DFT results

- Co(acac)_ad → Co_ad + acac_ad on CoSi2(110) (Co/Si termination), acac: acetylacetonate: harmonic transition-state theory on r2SCAN+rVV10//rev-vdW-DF2 (remark: the same calculation in rev-vdW-DF2 missed its lab check on barriers; the barrier may be too low, as DFT didn't follow the whole path) log10 of the forward rate coefficient in s⁻¹ at 200 °C 4.6, log10 of the forward rate coefficient in s⁻¹ at 300 °C 6.0, log10 of the forward rate coefficient in s⁻¹ at 400 °C 6.9, log10 of the reverse rate coefficient in s⁻¹ per surface site at 300 °C, for unit coverages of the reacting species -0.3
- gas-phase ion-pair formation e⁻ + Y(NEtMe)2(OH) → Y(NEtMe)(OH)⁻ + NEtMe⁺ (rearranged) + e⁻: ωB97M-V//ωB97X-D3(BJ) (remark: not checked against measurements) thermochemical reaction threshold ΔE(0 K) 7.99 eV
- organosilicate glass (SiCOH) with CH2 as a quarter of its bridges (modelled as Si32C16O48H32), reaction Si-O + CH3OH → Si-OCH3 + H-O of one molecule with one Si-O bond, at one 1.62 Å bond picked as typical, with the attacked Si bonded to 3 O and 1 C, and the leaving O to 2 Si at an angle of 143° to the bond, with the molecule beside it, before it reacts: r2SCAN+rVV10 (remark: the glass is a bond-switching model) interatomic distance from the attacked Si center to the leaving-group O 1.63 Å, Si(attacked)–O(molecule) distance 3.80 Å, separation of the migrating hydrogen from the molecule-derived oxygen 0.97 Å, O(leaving)–H(transferred) distance 2.08 Å
- 4H-SiC in #186, nearest-neighbor Ti_Si–P_C pair, 4H polytype, charge +1, on the C site with 4 Si at 1.89 Å and the Si site with 4 C at 1.88 to 1.89 Å, atom: P with 3 Si at 2.16 Å and 1 Ti at 2.39 Å, part of the defect: HSE06 ΔSCF on r2SCAN geometries (remark: such values missed their lab check, which had only other elements) P 2p core-level binding energy shift relative to substitutional P on the Si site in charge state +1 -3.49 eV
- reaction Al(CH3CH(CH2)CH3)3* → Al(CH3CH(CH2)CH3)2* + CH3CH(CH2)CH3* on Al/Ni-terminated NiAl(110) precovered with 1.2 iPr-dad per nm², 1.64 nm² cell, iPr-dad: 1,4-diisopropyl-1,4-diazabutadiene: rev-vdW-DF2 (remark: this method missed its lab check on clean surfaces' barriers; any barrier to entering the layer is left out) energy of the activated complex relative to the reactant in the gas phase -0.60 eV
- amorphous Ga-Zn oxide (Ga:Zn = 5:1), O atom (bonded to 3 Ga; 2.81 Å from the defect) at interstitial H (charge -1; as H on metal; nearest metals Ga at 1.6 Å, Ga at 2.3 Å, Ga at 2.8 Å, Ga at 2.9 Å and Zn at 3.0 Å): HSE06 on r2SCAN geometries (remark: such values missed their lab check; a learned potential made the glass; usually not the lowest form at this charge) oxygen-17 quadrupolar coupling C_Q 5.83 MHz
- amorphous indium-zinc oxide (1:2 In:Zn), O atom (bonded to 3 In and 1 Zn; to 3 In without the defect; 2.84 Å from the defect) at an O vacancy with one H 4.2 Å away (charge -1; as H on metal; the missing O was bonded to 2 In and 2 Zn; the metals nearest to the vacant site are In at 1.6 Å, Zn at 2.0 Å, Zn at 2.5 Å, In at 3.1 Å and Zn at 3.3 Å): LAK on r2SCAN geometries (remark: such values missed their lab check; a learned potential made the glass; it may ionize in a larger cell; metals trap two of the electrons, and in HSE06 such forms are almost never as stable as charge +1) oxygen-17 quadrupolar coupling C_Q -2.20 MHz
- first transition state in the aqueous cleavage of the Si-N bond of SiH(OH)2-NHSiH3 (a cluster model of silicon nitride) by HO2⁻ (keeping its O-O bond), 3 further explicit waters, etchant at 1 mol/L, associative path; at this point: Si-O forms: B3LYP-D4/C-PCM Si–N(leaving group) distance 1.719 Å, imaginary frequency magnitude 45 1/cm, forming Si–O bond distance 2.469 Å, ∠(incoming group···central atom–leaving group) 79 degrees